DFT results

## Mo2NiRh in Pmm2
RPA@r2SCAN results
remark: doubtful: it includes the strain energy of another functional's geometry
formation enthalpy: -0.08 eV/atom

## Ba4SeSH4 in Cmmm
MS2 results
remark: doubtful: it includes the strain energy of another functional's geometry
formation enthalpy: -1.22 eV/atom

## AgZn2AlO4 in I-42m
SevenNet-l3i5+D3(BJ) (machine-learned potential) results
formation enthalpy: -1.63 eV/atom

## ZrGe (zirconium monogermanide) in Fm-3m
MACE-MPA-0 (machine-learned potential) results
formation enthalpy: -0.75 eV/atom

## AuPdIn2 in Pm
r²SCAN results
formation enthalpy: -0.37 eV/atom

## TaNb2Mo2Rh in I4mm
PET-MAD-S 1.6 (machine-learned potential) results
formation enthalpy: -0.29 eV/atom

## Hf5ZrAuSn in Pmm2
r2SCAN+SOC results
remark: doubtful: it includes the strain energy of another functional's geometry
formation enthalpy: -0.32 eV/atom

## MgGeF6 (magnesium hexafluorogermanate) in Fm-3m
PET-MAD-S 1.6 (machine-learned potential) results
formation enthalpy: -3.14 eV/atom

## BiAlO2S in P4mm
LDA results
remark: doubtful: it includes the strain energy of another functional's geometry
formation enthalpy: -1.98 eV/atom

## Y2Ru3Cu in R-3m
OFR2 results
remark: doubtful: it includes the strain energy of another functional's geometry
formation enthalpy: -0.27 eV/atom

## TaPt in Cmcm
SCAN results
remark: doubtful: it includes the strain energy of another functional's geometry
formation enthalpy: -0.74 eV/atom

## AgGaAl5 in P4/mmm
r²SCAN results
formation enthalpy: 0.09 eV/atom